First-principles data

With PBE0-D3(BJ)//ωB97X-D3(BJ), we obtain for the dissociative attachment process e + SrH₂ → H⁻ + SrH in the gas phase (remark: not checked against measurements) a minimum energy thermochemically required for the reaction at 0 K of 1.68 eV.
With HSE06 on r2SCAN geometries, we obtain for Be substituting for Ga at the As core of a 30° Shockley partial in cubic GaAs (gallium arsenide) in No. 216 (Burgers vector 1/6⟨112⟩, line along ⟨110⟩, glide plane (111), core structure: glide set, with its core atoms paired along the line, one defect per 16.0 Å of line) (remark: the same calculation in r2SCAN missed its lab check in Si; includes the potential of a charged line, which depends on the cell) a defect–dislocation interaction energy at defect charge q = -1, with attraction counted as positive of 0.25 eV.
With r2SCAN-D4//ωB97X-D3(BJ), we obtain for gaseous Al(CF3)Cl2 (name: dichloro(trifluoromethyl)aluminium) (remark: this method's mean absolute error is over its lab check's limit) an IP_vert of 11.11 eV.
With harmonic transition-state theory on RPBE//rev-vdW-DF2, we obtain for the reaction SiCl3CH3* → CH3* + SiCl3* on Ru(0001) (remark: further bonds break past the saddle; the reactant is unbound in this method, so this means little) a log10 of the rate constant of the forward reaction in s⁻¹ at 200 °C of 3.5, a log10 of the rate constant of the forward reaction in s⁻¹ at 300 °C of 4.9 and a log10 of the rate constant of the forward reaction in s⁻¹ at 400 °C of 6.0.
Calculations on wurtzite Al0.75Sc0.25N with Gd on 4.17% of the cation sites (stress-free, one quasi-random Al34Sc12Gd2N48 cell, uniform polarization reversal through the layered hexagonal structure) with PBEsol (remark: not checked against measurements) yield a ferroelectric switching barrier of 103.2 meV per formula unit and an energy difference between the reversed and initial states at fixed dopant positions of 7.6 meV per formula unit.
Calculations on gaseous VCl3(hmds) (hmds: bis(trimethylsilyl)amido) with PBE0-D3(BJ) yield a permanent dipole moment of 4.68 D, an orbital energy of the HOMO of -7.24 eV, a calculated ε_LUMO − ε_HOMO of 3.65 eV, a zero point energy of 614.6 kJ/mol, an entropy at 298 K and standard pressure of 654 J/(mol K) and a harmonic ν̃ of the most intense IR band of 910 cm⁻¹.
Calculations on the ligand transfer F* + In(CH3)3 → CH3* + InF(CH3)2, which hands CH3 to a top Hf atom (originally bonded to 5 F and 3 O) on fluorinated m-HfO₂(1̄11), F areal density 18.3 × 10¹⁴ cm⁻² (1.31 nm² slab cell) with r2SCAN+rVV10 (remark: the starting site has a lower form; the surface is metastable, as it has a lower form) yield a length of the C–Hf bond formed in the reaction, in the product geometry of 2.19 Å.
With r2SCAN, we obtain for a Ga atom (bonded to 5 O; 2.22 Å from the defect) at an O vacancy (charge +2; the missing O was bonded to 2 In and 2 Ga; nearest metals Ga at 2.2 Å, In at 2.3 Å, In at 2.5 Å, Ga at 2.8 Å and Zn at 3.3 Å) in amorphous indium gallium zinc oxide with an atomic ratio of In:Ga:Zn = 4:1:1 (remark: such values missed their lab check; a learned potential made the glass; includes a lasting rearrangement of the glass) a ⁷¹Ga quadrupole coupling constant (C_Q) of 19.5 MHz and an EFG asymmetry parameter η of 0.35.
With PBEsol ΔSCF on r2SCAN+rVV10 geometries, we obtain for an S atom (bonded to 3 Ir of the surface) of adsorbed atomic S on bare Ir(111) (coverage 0.98 per nm²) (remark: not checked against measurements) a S 2p3/2 binding energy shift relative to S bonded to 2 H in gas-phase H₂S, with the work function of the adsorbate-free surface added of -2.38 eV.
Calculations on the reaction Si-O + HF → Si-F + H-O of one molecule with one Si-O bond in Si₄O₅N₂ with an amorphous structure (single site chosen for a low-energy transition state: bond length 1.64 Å, Si under attack with 3 O and 1 N neighbors, departing O with 2 Si neighbors and a bond angle of 94°) with transition-state theory on r2SCAN+rVV10 (remark: not checked against measurements; a learned potential made the glass; no tunnelling or back reaction) yield a log10 of the pre-exponential factor in s⁻¹ at 900 °C, including the zero-point contribution of 12.4.
With PBE0-D3(BJ)/SMD//B3LYP-D4 with 12 explicit outer waters, we obtain for the aqueous equilibrium [Ni(OH)3(H2O)3]⁻ ⇌ [Ni(OH)4(H2O)]²⁻ + H2O + H⁺ (remark: the same calculation in ωB97M-V/SMD missed its lab check; the method's mean absolute error on like measurements is 2.2 log units) a dissociation constant (pKa, 25 °C) of 13.1.
With transition-state theory on HSE06-D3(BJ)//r2SCAN+rVV10, we obtain for the reaction H* + H* → H2(g) (recombinative desorption) at neighbouring atoms of two dimers in one row (Ge-H and Ge-H) on Si(001) 2×1 surface without co-adsorbates (in-plane supercell area 2.36 nm²) (remark: r2SCAN+rVV10 missed its lab check on barriers; a state with two lone dangling bonds may have a lower, spin-polarized form) a log10 of k in 1/s for the activated step at a temperature of 400 °C of 1.0, a log10 of k in 1/s for the activated step at a temperature of 600 °C of 3.8, a log10 of k in 1/s for the activated step at a temperature of 800 °C of 5.6 and a log10 of k in 1/s for the activated step at a temperature of 1000 °C of 6.8.
With rev-vdW-DF2, we obtain for MoI₃ on Si-terminated h-MoSi₂(101̄1) (remark: this method missed its lab check on binding energies; the surface itself rearranges; some starts fell apart, so it may be short-lived) a Gibbs free energy change on adsorption (harmonic) at 200 °C and 10 Pa of -2.94 eV, a Gibbs free energy change on adsorption (harmonic) at 300 °C and 10 Pa of -2.63 eV and a Gibbs free energy change on adsorption (harmonic) at 400 °C and 10 Pa of -2.33 eV.
With r2SCAN, we obtain for the (Na_Zn–F_O) defect complex in ZnO (zinc oxide) (charge 0, atom: Na with 3 O at 2.16 to 2.18 Å and 1 F at 2.19 Å, part of the defect) a ground-state Bader charge of Na of 0.85 e.
Calculations on a freestanding Hf₀.₅Zr₀.₅O₂ membrane with (100) faces and 8 cation layers, derived from the polar oIII polymorph (Pca2_1) ([001] polar axis, Hf and Zr on alternating atomic planes, pristine surfaces) with r2SCAN+rVV10 (remark: not checked against measurements) yield an effective coordination number (ECoN) of cation layer 1 from the positive polar face of 4.9, an effective coordination number (ECoN) of cation layer 2 from the positive polar face of 6.2, an effective coordination number (ECoN) of cation layer 3 from the positive polar face of 6.6, an effective coordination number (ECoN) of cation layer 4 from the positive polar face of 6.7, an effective coordination number (ECoN) of cation layer 5 from the positive polar face of 6.7 and an effective coordination number (ECoN) of cation layer 6 from the positive polar face of 6.6.
With PBEsol ΔSCF on r2SCAN+rVV10 geometries, we obtain for a C atom (in C6H19HfN4; bonded to 3 H and N; one of 2 alike) of the adsorbed product of the step N-Hf(NEtMe)3* + N2H4 → N-Hf(NEtMe)2(NHNH2)* + HNEtMe (earlier: Hf(NEtMe)4 binds at N-H and loses NEtMe as HNEtMe) on β-Si3N4(0001) with 6.0 NH2 and 6.0 NH per nm² (coverage 0.67 per nm²) (remark: its lab check passed, but had no case like this; the product may have lower forms) a C 1s BE (vs. E_vac of the adsorbate-free surface, one-point calibration to experiment) of 289.37 eV.
Calculations on the aqueous cleavage of the Si-N bond of Si(OH)2-NH in the ring Si(OH)2NH(SiH2NH)3 (a cluster model of silicon nitride) by HF2⁻ (3 further explicit waters, etchant at 1 mol/L, associative path) with PBE0-D3(BJ)/SMD//B3LYP-D4 (remark: this method missed its lab check; ωB97M-V's Si-N barriers are far below those from measured etch rates) yield a ΔG‡ at 25 °C (maximum rise in G from the reactants or any prior minimum) of 55.0 kJ/mol and a log10 of the reaction rate per bond in 1/s from the Eyring equation at 25 °C with 1 M etchant of 3.2.
With r2SCAN+rVV10 on rescaled rev-vdW-DF2 geometries, we obtain for a substitutional Ni atom in the topmost atomic layer of the stepped Mo(321) surface (remark: the same calculation in rev-vdW-DF2 missed its lab check on pure metals) a substitutional defect formation energy E_f (μ_Ni from ferromagnetic bulk Ni, μ_Mo from bulk Mo) of -0.32 eV and a segregation energy ΔE_seg referenced to a like site 4.0 Å beneath the surface (negative values favour this site) of -1.31 eV.
With transition-state theory on ωB97M-V//r2SCAN+rVV10, we obtain for the reaction Ru(CO)3(dmbd·H)* + H2 → RuH(CO)3(dmbd·H)* + H* (with that H on an atom that held the fragment) on methylated amorphous SiO2 (a model of SiOCH), with 2.8 Si-CH3 and 1.4 OH per nm², carrying the product of O-H* + Ru(dmbd)(CO)3 → O-Ru(CO)3(dmbd·H)* (supercell area 1.45 nm², p_gas = 10 Pa) (remark: not checked against measurements; one patch of a glass that a learned potential made; the product can fall back, so it assumes a further step that takes 1 s; the slab may have a lower form; with estimated vibrations) a log10 of the site-normalised net rate (s⁻¹) at 150 °C, parallel reactions not considered of -15.4, a log10 of the site-normalised net rate (s⁻¹) at 250 °C, parallel reactions not considered of -14.4, a log10 of the site-normalised net rate (s⁻¹) at 350 °C, parallel reactions not considered of -13.7 and a log10 of the site-normalised net rate (s⁻¹) at 450 °C, parallel reactions not considered of -13.3.
Calculations on Zn(NH₂)(g) + e⁻ → Zn(g) + NH₂⁻(g) with PBE0-D3(BJ)//ωB97X-D3(BJ) (remark: not checked against measurements) yield a minimum energy thermochemically required for the reaction at 0 K of 0.51 eV.
Calculations on Cd-doped tetragonal (P42/nmc) HfO₂ with Cd on 3.12% of cation sites and compensating vacancies on 1.56% of O sites (zero stress, one Hf₃₁CdO₆₃ special quasirandom structure (SQS)) with r2SCAN+rVV10 yield an average Bader charge per Cd atom of 1.35 e, an average Bader charge per Hf atom of 2.74 e and an average Bader charge per O atom of -1.37 e.
With r2SCAN, we obtain for an O vacancy holding one H (charge 0; as H on metal; the missing O was bonded to 3 Ga; nearest metals Ga at 1.8 Å, Ga at 2.2 Å, Ga at 2.2 Å, Ga at 3.0 Å and Ga at 3.2 Å) in glassy Ga₂O₃ (remark: not checked against measurements; a learned potential made the glass; this form is never the stable one in HSE06) an overall ESR hyperfine broadening from In, Ga and H nuclei (standard deviation σ) of 168.3 mT, a standard deviation of the full EPR spectrum due to In, Ga and H hyperfine splittings excluding the largest-contributing nucleus of 51.4 mT and a spin-density participation ratio normalised to a cell of about 180 atoms of 0.023.
Calculations on the reaction SiH2(NEt2)2 → SiH(NEt2)2* + H* (SiH2(NEt2)2 = bis(diethylamino)silane) at a full inhibitor layer of butanethiol (bound by BuSH → C4H9* + S* + ½ H2; 2.7 per nm²), less one molecule per cell, on W(110) (clean surface) (in-plane cell area 1.48 nm²) with rev-vdW-DF2//r2SCAN+rVV10 (remark: not checked against measurements) yield an energy change of reaction from isolated reactants to adsorbed products of -2.81 eV.
With PBE0-D3(BJ)//ωB97X-D3(BJ), we obtain for the gas-phase dissociative electron attachment e⁻ + InMe(OSiMe3) → InMe⁻ + OSiMe3 (remark: not checked against measurements) a minimum energy thermochemically required for the reaction at 0 K of 2.38 eV.
Calculations on the transition structure for formation of B(CH₂CH₃)(CH₃)₂ and Zn(C₂H₅)(CH₃) via gas-phase ligand exchange of B(CH₃)₃ with Zn(C₂H₅)₂ (singlet PES, step 2/2) with ωB97X-D3(BJ) yield an unsigned imaginary frequency νi of 220 cm⁻¹, a B–Zn distance for the extra bond between the two reactants of 2.27 Å, a Mayer bond order of the additional B–Zn bond between the two reactants of 0.15 and a sum of Hirshfeld atomic charges Σq over the fragment from reactant 1 of -0.21 e.
With r2SCAN+rVV10 on rev-vdW-DF2 geometries, we obtain for an ordered monolayer of the thiol C2H6S (R-SH → RS* + ½ H2, R = ethyl) on adsorbate-free Ta(110) surface (molecular coverage 4.35 nm⁻², 1 per periodic cell) (remark: this kind of calculation missed its lab check; such changes were mostly too negative) an overlayer-induced change in work function ΔW of -2.56 eV.
With r2SCAN+rVV10, we obtain for CO adsorption on OH- and H-covered Ge(100)-2×1, one OH and one H per dimer, all OH on the same side of the row (intact molecule, surface coverage 0.78 nm^-2) (remark: not checked against measurements; at best metastable, as a reacted form is lower in r2SCAN+rVV10) an adsorption energy, defined as E(adsorbate/surface) − E(surface) − E(free adsorbate) of -0.22 eV.
Calculations on the reaction Hf(C2H5)* + F* + C2H6(g) → Hf(C2H5)2* + HF(g) at a top Hf atom (originally bonded to 6 F) on (100) HfF₄ surface (1.52 nm² slab cell) with HSE06-D3(BJ)//r2SCAN+rVV10 (remark: not checked against measurements) yield a ligand uptake energy (negative = exothermic) of 2.72 eV.
With B3LYP-D4/C-PCM, we obtain for the aqueous oxidation of the Ge-H bond of Ge(GeH3)2(SiH3)-H (a cluster model of SiGe) by peracetic acid (3 further explicit waters, etchant at 1 mol/L, one-step oxidation) (remark: this method missed its lab check; B3LYP-D4 and ωB97M-V disagree, so the saddle may be misplaced; ωB97M-V's barriers for Ge and SiGe are far above those from measured etch rates) a rise in G at 25 °C evaluated between the same two points as the ωB97M-V barrier of 84.6 kJ/mol.
With r2SCAN+rVV10//rev-vdW-DF2, we obtain for Si3H8 adsorbed on Si-terminated ZrSi2(021) (axes c < a < b) (remark: the same calculation in rev-vdW-DF2 missed its lab check; a pose with a barely broken bond is lower; some starts fell apart, so it may be short-lived) an energy of adsorption (negative = exothermic) of -0.77 eV and an E_form using SiH₄ gas and H₂ gas as references of -0.59 eV.
With r2SCAN+rVV10, we obtain for the band of the antisymmetric deformation of CH3 bonded to C (2 modes per cell) at the reacting site after the step EtSH → SEt* + H* (EtSH dissociates at a bond to H) on bare cobalt (0001) substrate (0.8 nm² per periodic cell) (remark: such values missed their lab check in r2SCAN+rVV10; the product may have lower forms) a ν̃_harm of the band's lowest-wavenumber component of 1463 cm⁻¹ and a highest harmonic frequency in the band of 1474 cm⁻¹.
With ωB97X-D3(BJ), we obtain for gaseous Zn(O2CH)⁻ (singlet, rearranged, anion of: (formato)zinc) a zero-point energy of 0.589 eV, a lowest harmonic vibrational frequency of 58 cm⁻¹ and a highest harmonic frequency of 2799 cm⁻¹.